Compound  Space group  Case  experiment  Theory  Remark  Result
hexagonal dicobalt germanide  -  -  -  revPBE  -  electronic density of states near the Fermi level (within about 0.2 eV) 1.139 states/eV per atom
CuSiN2  No. 187  -  -  DFT (LDA)  -  electronic density of states near the Fermi level (within about 0.2 eV) 0.254 states/eV per atom; mean Fermi velocity ⟨v$_F$⟩ 5.827 10⁵ m/s
EuBi$_3$  P4/mmm, No. 123  (001) biaxial strain, ε = +1.5%  -  PET-OMat-S (machine-learned potential)  -  atomic volume 31.8 Å³/atom
K$_2$BiAsSnS$_6$  P3, No. 143  (0001) biaxial strain, ε = +2%  -  DFT (LDA)  -  electron band mass 0.71 m_e
MoC  P63/mmc  at 10 GPa  -  DFT-r2SCAN  -  atomic volume 10.2 Å³/atom
Fe$_2$MnNi$_2$  R$\bar{3}$m, No. 166  -  -  MACE-MPA-0 (machine-learned potential)  -  B$_0$ 175 GPa
HfWN$_2$  C2/m, No. 12  -  -  AM05  -  atomic volume 10.7 Å³/atom
hexagonal gadolinium oxide  P$\bar{3}$m1, No. 164  (0001) biaxial strain, ε = +1%  unstrained Gd2O3 (Ia-3): density 7.61 g/cm³  DFT-PBEsol  -  cell length a 3.743 Å; unit cell dimension c 5.766 Å; crystal density 8.607 g cm⁻³; mean nearest-neighbour (NN) spacing 2.313 Å; shortest bond length from O to its first coordination sphere 2.244 Å; longest O–X distance (X = first-shell neighbor) 2.589 Å
ordered Hf$_{0.75}$Zr$_{0.25}$O$_2$  Amm2, No. 38  uniaxial strain ∥ [100]: +0.8%  -  r2SCAN+rVV10  -  calculated band gap 4.90 eV
RhPtCo$_3$Al$_{10}$  Pm, No. 6  -  -  DFT-PBEsol  -  crystal density 5.300 g cm⁻³; mean nearest-neighbour (NN) spacing 2.439 Å; cell length a 4.978 Å; cell length b 4.158 Å; unit cell dimension c 11.51 Å; β angle of the conventional unit cell 101.7 deg
HfZr$_2$N$_3$  Cmmm, No. 65  -  -  PET-OMat-S (machine-learned potential)  -  formation energy per atom -1.81 eV/atom
TaMoN2  P3m1  -  -  PET-OMat-S (machine-learned potential)  -  B$_0$ 241 GPa
SnSiGeO$_6$  P1, No. 1  (010) biaxial strain, ε = +2.4%  -  DFT (LDA)  doubtful  direction-averaged hole mass m$_h$ (harmonic mean) 4.284 m_e
ZrWHfC$_3$  P3m1, No. 156  -  -  DFT-PBEsol  -  electronic density of states near the Fermi level (within about 0.2 eV) 0.253 states/eV per atom
ZrHfMoSi$_6$  P2, No. 3  -  -  DFT-PBE  -  calculated band gap 0.00 eV
vacancy-ordered double perovskite cesium hexachlorostannate  -  -  -  vdW-DF-cx  doubtful  direction-averaged hole mass m$_h$ (harmonic mean) 1.683 m_e
WPt  Pmma, No. 51  -  -  DFT-r2SCAN  -  crystal density 20.55 g cm⁻³; mean nearest-neighbour (NN) spacing 2.741 Å; cell length a 4.491 Å; cell length b 2.741 Å; unit cell dimension c 4.973 Å; ⟨d⟩ from the Pt site to its 12 NNs 2.788 Å
ordered Ta$_{0.25}$Nb$_{0.75}$W  Cmmm, No. 65  -  -  revTPSS  -  electronic density of states near the Fermi level (within about 0.2 eV) 0.668 states/eV per atom
TaNb$_2$N$_3$  R32, No. 155  biaxially strained by -3% in the (0001) plane, cell otherwise fixed  -  DFT-PBEsol  -  lowest zone-center optical phonon frequency (negative if imaginary) 261.9 cm⁻¹
Ta$_4$Co$_7$Ge$_6$  Im$\bar{3}$m, No. 229  -  -  DFT (LDA)  -  electronic density of states near the Fermi level (within about 0.4 eV) 0.920 states/eV per atom; electron spin polarization in an energy window around E$_F$ 8.59 %; largest single-site spin moment (m$_{max}$) 0.328 Bohr magnetons
LaInPb  I4$_1$md, No. 109  -  -  r2SCAN+rVV10  -  atomic volume 31.3 Å³/atom
ordered Hf$_{0.4}$Ti$_{0.6}$N  R$\bar{3}$m, No. 166  (0001) biaxial strain, ε = +1%  -  DFT-PBE  -  out-of-plane strain ε$_⊥$ for the (0001) orientation -0.725 %
KLaHf$_2$Se$_6$  P4/mmm, No. 123  -  -  DFT-PBE  -  atomic volume 28.5 Å³/atom
rubidium dichromate  C2/c, No. 15  uniaxial strain ∥ [010]: -1.5%  -  DFT (LDA)  -  longest Rb–X distance (X = first-shell neighbor) 2.964 Å; average transverse strain 0.168 %
CaCu3Os4O12  Im-3  -  -  DFT-PBE  -  formation energy per atom -0.98 eV/atom
HfTiSi4  Amm2  -  -  PBEsol+SOC  -  electronic density of states near the Fermi level (within about 0.2 eV) 0.239 states/eV per atom
ordered Ta$_{1.5}$Nb$_{1.5}$Si$_2$  Amm2, No. 38  (001) biaxial strain, ε = +0.8%  -  DFT-PBE  -  electronic density of states near the Fermi level (within about 0.2 eV) 0.632 states/eV per atom; strain-induced change in total energy 2.150 meV per atom; direction-averaged in-plane stress σ$_{ip}$ (positive for tension) 2.858 GPa
PtNiAl$_2$  P2$_1$, No. 4  (010) biaxial strain, ε = +1.6%  -  DFT-PBEsol  -  strain-induced change in total energy 6.390 meV per atom; direction-averaged in-plane stress σ$_{ip}$ (positive for tension) 4.776 GPa
HfMoC$_2$  R$\bar{3}$m, No. 166  -  -  DFT-PBEsol  -  atomic volume 11.0 Å³/atom
SiGe  C2/c  -  -  DFT-PBEsol  -  formation energy per atom 0.01 eV/atom
1T-SnSe2  P-3m1  +1% uniaxial strain along [11-20]  SnSe2 (P-3m1): band gap 1.0 eV (n-type)  rSCAN  -  calculated band gap 0.52 eV
MoReSe$_4$  -  isolated sheet  -  DFT-r2SCAN  -  work function φ 4.48 eV